Zr2GeSiO8 (C2/m)
functional: PBEsol
computed band gap: 1.28 eV

SrMgTe4 (P21/c)
functional: PBE
shear modulus (VRH average): 11.64 GPa
Hill-averaged Young's modulus: 31.00 GPa

RbGeBrI2 (Cm), +1.2% uniaxial deformation along [001]
functional: PBE0
computed min. direct gap: 2.123 eV

AlCl3 (C2/m), -0.5% uniaxial deformation along [010]
functional: PBE0
computed band gap: 7.33 eV